Simulation summary

InAl$_2$GaP$_2$Sb$_2$ (space group No. 1) by r2SCAN meta-GGA -> theoretical density 4.394 g cm⁻³, mean nearest-neighbour (NN) spacing 2.476 Å, a-axis length 5.912 Å, unit cell dimension b 5.923 Å, c lattice constant 7.181 Å, average distance between Ga and its 4 nearest neighbours 2.528 Å
(11$\bar{2}$0)-oriented NaMgCuF$_6$ surface (space group No. 149), d$_{slab}$ = 5.1 Å by HSE06 hybrid DFT (remark: doubtful: the run may have ended in a false, metastable or unconverged electronic or spin state) -> EA 7.04 eV
LuAu3 (space group Pmmn) by HSE06 hybrid DFT -> theoretical E$_{gap}$ 0.00 eV
LaYS$_2$ (space group No. 166), neutral S vacancy (VS), 28-atom host supercell, chemical potentials taken from the elemental phases by HSE06 hybrid DFT (remark: doubtful: it includes the strain energy of another functional's geometry) -> defect formation energy 4.67 eV
In$_8$P$_3$As$_2$Sb$_3$ (space group No. 8), neutral In vacancy (VIn) (site 3 of 8), 48-atom host supercell, chemical potentials taken from the elemental phases by r2SCAN meta-GGA (remark: doubtful: it includes the strain energy of another functional's geometry) -> defect formation energy 3.88 eV
(110)-oriented Pd$_4$AgO$_8$ surface (space group No. 12), d$_{slab}$ = 10.4 Å by r2SCAN+rVV10 -> DOS within ~0.2 eV of E$_F$ 0.559 states/eV per atom
Zr2InSn (space group P4/mmm), Cd substituting for In, 1 in 8 by PET-OMat-S (machine-learned potential) -> substitution energy 0.17 eV
tetragonal tungsten(VI) oxide (space group No. 130) by HSE06 hybrid DFT (remark: doubtful: the cell's symmetry or starting geometry may have kept it from a lower structure) -> theoretical smallest direct gap 1.699 eV; vs experimental value: WO3 (P21/c): smallest direct gap 3.5 eV (direct optical gap, photoelectrochemical)
In$_2$Ga$_4$Te$_5$Se, neutral Se-on-Te antisite defect (SeTe) (site 5 of 5) in a sheet, supercell size: 36 atoms by DFT (PBEsol) (remark: doubtful) -> IP 5.10 eV
ScHfZr$_2$ (space group No. 62) by HSE06 hybrid DFT -> DOS within ~0.4 eV of E$_F$ 0.651 states/eV per atom
(0001)-oriented Fe$_3$Pt surface (space group No. 194), d$_{slab}$ = 10.6 Å by r2SCAN meta-GGA -> DOS within ~0.2 eV of E$_F$ 0.840 states/eV per atom, spin polarization near the Fermi level -70.20 %, largest atomic spin magnetic moment 3.166 Bohr magnetons
rhombohedral sodium azide, neutral interstitial Na (Na$_{i}$), supercell size: 32 atoms by DFT (PBEsol) (remark: doubtful: the moment doesn't fit the electron count, so bands are partly filled on this k-mesh) -> net spin magnetization integrated over the cell 0.875 Bohr magnetons, largest atomic spin magnetic moment 0.053 Bohr magnetons
TeAsI (space group No. 11), sheet, thickness of 4 layers by rMS-RPBEl -> EA 4.22 eV
(100)-oriented BaCuBiAs surface (space group No. 129), d$_{slab}$ = 10.9 Å by DFT (PBEsol) -> mean nearest-neighbour (NN) spacing 2.776 Å, vertical distance between the film's topmost and bottommost nuclei 9.128 Å, minimum distance between any two atoms 2.324 Å
ordered Mg$_{0.5}$Zn$_{0.5}$O (space group No. 122), neutral Mg vacancy (VMg), 32-atom supercell at +0.75% (001) epitaxial strain by DFT (PBEsol) -> average outward displacement of the defect's nearest neighbors 0.251 Å, max. displacement of host atoms 0.259 Å
V$_5$Sn (space group No. 65) by r2SCAN+D3(BJ) -> ΔE$_f$ -0.07 eV per atom